Simulation summary

[r2SCAN+rVV10] cubic BaSnO3(110) covered by cubic TbN(100): work of separation = 1.23 J/m², shortest distance across = 2.19 Å, interface dipole = -1.16 eV
[r2SCAN+rVV10] cubic TaN(100) covered by hexagonal Tm(0001): work of separation = 3.15 J/m², shortest distance across = 2.25 Å, contact potential = 0.415 eV